Simulation summary

Si at the Σ9 (114)[1-10] symmetric tilt grain boundary in fcc Rh, 0.82 solute atoms per nm² | PBEsol (remark: the same calculation in r2SCAN missed its lab check) | min. E_seg, E(most stable segregation site) − E(most stable site in bulk Rh) -0.42 eV